Simulation summary

the reaction RuO(dmbd)* → Ru(dmbd)* + O* on Ru(10-15), dmbd: 2,3-dimethylbutadiene by harmonic transition-state theory on optB88-vdW//rev-vdW-DF2 (remark: the same calculation in rev-vdW-DF2 missed its lab check on barriers; the barrier may be too low, as DFT didn't follow the whole path) -> log10 of the forward rate constant in s⁻¹ at 200 °C 9.1, log10 of the forward rate constant in s⁻¹ at 300 °C 9.8, log10 of the forward rate constant in s⁻¹ at 400 °C 10.3, lg(k_rev/s⁻¹) at 300 °C, site-normalised, unit coverages 5.6
reaction Mo((CH3)3CN)(N(CH3)2)2* → Mo((CH3)3CN)(N(CH3)2)* + N(CH3)2* on Mo(110) by harmonic transition-state theory on rev-vdW-DF2 (remark: this method missed its lab check on barriers) -> log10 of the forward rate constant in s⁻¹ at 200 °C 6.9, log10 of the forward rate constant in s⁻¹ at 300 °C 8.0, log10 of the forward rate constant in s⁻¹ at 400 °C 8.7, lg(k_rev/s⁻¹) at 300 °C, site-normalised, unit coverages 4.1
CH3NHCH2(ads) → CH3NHCH(ads) + H(ads) on the Rh(111) surface by harmonic transition-state theory on RPBE//rev-vdW-DF2 -> log10 of the forward rate constant in s⁻¹ at 200 °C 8.0, log10 of the forward rate constant in s⁻¹ at 300 °C 8.9, log10 of the forward rate constant in s⁻¹ at 400 °C 9.5, lg(k_rev/s⁻¹) at 300 °C, site-normalised, unit coverages 7.7